First-principles data

Calculations on 2H-silver cobaltite (P6$_3$/mmc) with r²SCAN+U yield a B/G ratio of 3.13, a longitudinal wave velocity of 5.95 km/s, a shear wave velocity of 2.81 km/s, an average sound speed v$_{avg}$ of 3.17 km/s, a Debye temperature T$_D$ of 425 K and a minimum lattice thermal conductivity of 1.3 W/(m K).
Calculations on CrRaTeO$_6$ (C2) with r2SCAN yield an electron occupation of the 3d subshell per chromium atom of 3.9, a Cr 3d-band center vs. VBM (occupied states) of -2.89 eV, an electron occupation of the 5s subshell per tellurium atom of 0.7, a Te 5s-band center vs. VBM (occupied states) of -9.87 eV, an electron occupation of the 5p subshell per tellurium atom of 1.2 and a Te 5p-band center vs. VBM (occupied states) of -5.96 eV.
Calculations on Hf2Sb2S7 (Imm2) with r²SCAN+rVV10 yield a DOS effective mass m$_d$* of the conduction band of 2.1 m_e, a conduction-band effective DOS at 300 K of 7.8e+19 cm⁻³, an energy separation to the next conduction band of 0.51 eV, a valence-band hole effective mass of 1.4 m_e, a density of states effective mass of holes of 2.6 m_e and a VB effective density of states at 300 K of 1e+20 cm⁻³.
Calculations on lanthanum dititanate (Cmc2$_1$) with r2SCAN yield an E$_{form}$ of -3.63 eV atom⁻¹.
With r2SCAN, we obtain for Ca$_2$Sr$_3$Ba$_4$ (C2/m) an E$_{form}$ of 0.00 eV atom⁻¹.
With r2SCAN, we obtain for CaZn3 (Pnma) a shear modulus of 27.1 GPa, an elastic modulus of 69.9 GPa, a Poisson ratio of 0.29, a ρ of 5.22 g/cm³, a bulk modulus B of 55.2 GPa and an A$_U$ of 0.56.
With r²SCAN+rVV10, we obtain for C$_{18}$H$_{24}$Au$_2$Cl$_2$N$_8$P$_2$ (P$\bar{1}$) an elastic stiffness constant C$_{44}$ of 3.6 GPa, an elastic stiffness constant C$_{55}$ of 6.0 GPa, an elastic stiffness constant C$_{66}$ of 3.6 GPa, an elastic stiffness constant C$_{14}$ of -2.2 GPa, an elastic stiffness constant C$_{15}$ of 1.4 GPa and an elastic stiffness constant C$_{16}$ of 2.9 GPa.
Calculations on C10H8Cl2CoN2 (P-1) with r²SCAN+rVV10 shifted to the HSE06 gap yield a refractive index n at 35° from [100] (λ = 589 nm) of 1.63, an index of refraction at 13° to the b-axis for a wavelength of 589 nm of 1.96 and a principal refractive index at 589 nm (axis inclined 31° to c) of 2.05.
Calculations on CuLi$_6$B$_4$O$_{10}$ (P$\bar{1}$) with r2SCAN yield a DOS effective mass m$_d$* of the conduction band of 14 m_e, a conduction-band effective DOS at 300 K of 1.3e+21 cm⁻³, an E(next same-spin CB) − E(lowest CB) of 0.30 eV, an exchange splitting between the conduction band minima of the two spin channels of 2.80 eV, a density of states effective mass of holes of 10 m_e and a VB effective density of states at 300 K of 8.2e+20 cm⁻³.
Calculations on NiV2O6 (P-1) with r²SCAN+U shifted to the HSE06 gap yield a n$_∞$ of 2.36, an electronic dielectric constant of 5.58, a refractive index at 589 nm of 2.48, an optical birefringence (λ → ∞) of 0.155, an optical birefringence at 589 nm of 0.186 and an Abbe's number of 14.
With r²SCAN+rVV10 shifted to the HSE06 gap, we obtain for Ca$_2$SrSe$_3$ (P$\bar{3}$m1) a n$_∞$ of 2.22, an electronic dielectric constant of 4.92, a refractive index at 589 nm of 2.32, an optical birefringence (λ → ∞) of 0.002, an optical birefringence at 589 nm of 0.003 and an Abbe's number of 16.
With r2SCAN, we obtain for disilver tungstate (Pnnm) an avg. Bader charge (Ag) of 0.70 e, an avg. Bader charge (W) of 3.05 e and an avg. Bader charge (O) of -1.11 e.
Calculations on La2PdZn4Ga3 (P-4m2) with r2SCAN yield an EFG V$_{zz}$ (La) of -3.51 ×10²¹ V/m², an EFG asymmetry (La) of 0.94, a magnitude of C$_Q$(La) of 17.5 MHz, a highest La NQR frequency of 3.39 MHz, an EFG V$_{zz}$ (Pd) of 9.92 ×10²¹ V/m² and an EFG asymmetry (Pd) of 0.00.
Calculations on Zn$_3$Pt$_5$ (Cmmm) with r2SCAN yield a N(E$_F$) including spin-orbit coupling of 0.53 per eV per atom and an E$_{coh}$ with spin-orbit coupling of 4.24 eV atom⁻¹.
Calculations on HfInNiTe$_3$ (P2$_1$/m) with r²SCAN+rVV10 yield a Bader volume averaged over Ni sites of 14.4 Å^3, a Bader volume averaged over In sites of 27.5 Å^3, a Bader volume averaged over Hf sites of 14.7 Å^3 and a Bader volume averaged over Te sites of 35.1 Å^3.
Calculations on NbMo (P4/nmm) with r2SCAN yield an interband ε$_2$ at 0.5 eV of 44, an interband ε$_2$ at 0.75 eV of 39, an interband ε$_2$ at 1 eV of 32, an interband ε$_2$ at 1.25 eV of 28, an interband ε$_2$ at 1.5 eV of 30 and an interband ε$_2$ at 2 eV of 26.
With HSE06, we obtain for PdPb$_2$Br$_6$ (P2$_1$/c) a calculated minimum direct band gap of 2.52 eV, a calculated energy gap including spin-orbit interaction of 2.35 eV and a calculated smallest direct gap including spin–orbit coupling (SOC) of 2.47 eV.
Calculations on steedeite (Mn$_2$NaH$_2$Si$_3$BO$_{11}$) with r²SCAN+U yield an electron occupation of the 3d subshell per manganese atom of 5.2, a Mn 3d-band center vs. VBM (occupied states) of -2.36 eV, an electron occupation of the 1s subshell per hydrogen atom of 0.3, a H 1s-band center vs. VBM (occupied states) of -7.54 eV, an electron occupation of the 3p subshell per silicon atom of 0.9 and a Si 3p-band center vs. VBM (occupied states) of -6.09 eV.
Calculations on NbRuGa (P63/mmc) with r2SCAN yield a first-neighbor distance r(Ru–Ga) of 2.56 Å and a closest Nb–Nb contact distance of 2.67 Å.
Calculations on GaRh$_6$Ti (P4/mmm) with r2SCAN yield an avg. Bader charge (Ti) of 1.57 e, an avg. Bader charge (Rh) of -0.38 e and an avg. Bader charge (Ga) of 0.68 e.
With r2SCAN, we obtain for Mo$_6$ZrRb$_8$O$_{24}$ (C2/m) an avg. Bader charge (Rb) of 0.89 e, an avg. Bader charge (Zr) of 2.75 e, an avg. Bader charge (Mo) of 2.69 e and an avg. Bader charge (O) of -1.08 e.
With r²SCAN+rVV10, we obtain for ordered NbTe$_{0.5}$S$_{1.5}$ (Pm) a Bader volume averaged over Nb sites of 13.4 Å^3, a Bader volume averaged over Te sites of 31.0 Å^3 and a Bader volume averaged over S sites of 24.4 Å^3.
With r2SCAN, we obtain for Nb2VW8 (C2/m) a product of resistivity and electron mean free path along the least favourable axis of 12.1 ×10⁻¹⁶ Ω m².
With r2SCAN, we obtain for Pu$_2$ScLiS$_4$ (P2/m) an EFG V$_{zz}$ (Li) of 0.02 ×10²¹ V/m², an EFG V$_{zz}$ (Sc) of -0.87 ×10²¹ V/m², an EFG asymmetry (Sc) of 0.28, a magnitude of C$_Q$(Sc) of 4.61 MHz and a highest Sc NQR frequency of 0.981 MHz.